Simulation summary

1. an O vacancy with added NH near the interface of amorphous HfO2 on amorphous SiO2, 0.3 Å into the amorphous HfO2 from interface 1: HISS (remark: one site in one model; a metastable level in HSE06; includes a wider rearrangement of the stack; the same calculation in HSE06 missed its lab check) transition level above valence band of amorphous HfO2 (-1/-2) 4.55 eV